tetragonal Zn3SiO5 (P4/nmm), -0.5% (001) biaxial strain
functional: DFT-PBE
energy relative to the unstrained cell: 0.397 meV/atom
mean in-plane stress, positive in tension: -1.002 GPa

tetragonal MnO (P4_2/mmc)
functional: DFT-PBEsol
remark: not the ground state
density: 5.425 g/cm³
mean distance to the nearest neighbour: 1.933 Å
lattice constant a: 2.944 Å
lattice constant c: 5.010 Å
mean distance from the Mn site to its 4 nearest neighbours: 1.933 Å
experimental value: MnO (rock salt, Fm-3m): density 5.365 g/cm³ (298 K, X-ray)